First-principles data

Calculations on Zr₃S₄Te₂ (space group P3m1) (biaxial ε_∥ = -3%, (0001) plane) with rVV10 yield a DOS within ~0.2 eV of E_F of 0.309 states/eV per atom, a strain energy of 17.41 meV/atom and an average of the two in-plane principal stresses (tension taken as positive) of -3.407 GPa.
With r²SCAN+SOC, we obtain for ZnCuAuTa (space group F-43m) a DOS within ~0.2 eV of E_F of 0.402 states/eV per atom and an average Fermi velocity of 4.840 10⁵ m/s.
With AM05, we obtain for ScYGe₂ (space group Amm2) a DOS within ~0.2 eV of E_F of 0.507 states/eV per atom and an average Fermi velocity of 4.514 10⁵ m/s.
Calculations on SnCuNb₄ (space group I422) (at the lattice parameters of Nb₄CuGa) with WC yield a DOS within ~0.2 eV of E_F of 0.741 states/eV per atom.